First-principles data

We ran r2SCAN meta-GGA on CaFe2PSi(100) surface (I4mm, #107) (7.7 Å film) (remark: doubtful: it includes the strain energy of another functional's geometry) and found that its surface formation energy is 1.58 J m-2.